{"compound": "CPbSeSn", "space_group": "P3m1", "method": "MACE-MPA-0 (machine-learned potential)", "remark": "doubtful: it includes the strain energy of another functional's geometry", "enthalpy of formation [eV per atom]": 0.55}